When Bi substituting for W in Cr2Ti2WC5 [R-3m] (1 in 4) is calculated with DFT (PBEsol), the density of states within about 0.4 eV of the Fermi level is 0.518 states/eV per atom, the spin polarisation near the Fermi level is 21.68 %, the net spin moment of the cell is 8.151 μB and the largest spin moment on one atom is 1.159 μB. When La5Ru2Au [Fmmm] is calculated with OFR2, the density of states within about 0.4 eV of the Fermi level is 0.938 states/eV per atom. We ran SOGGA on La5Ni2Sb [Fmmm] and found that its density of states within about 0.4 eV of the Fermi level is 1.249 states/eV per atom. We ran AM05 on a chromium-on-iron substitution (Cr_Fe) (next to 4 Co, 4 Fe and 4 Pd) in Fe5Co2Pd2Ni [P4/mmm] (20% Cr substitution) and found that its density of states within about 0.4 eV of the Fermi level is 1.032 states/eV per atom, its spin polarisation near the Fermi level is -32.71 %, its net spin moment of the cell is 14.19 μB and its largest spin moment on one atom is 2.729 μB.